Simulation summary

Crystal  Space group  Method  ε2^inter(3 eV)  ε2^inter(5 eV)
Au₄Pd₄Mn  I4/mmm  r2SCAN  12  4.8
Ga₄Ni₄Ba₃  I4̄3m  r2SCAN  9.2  5.7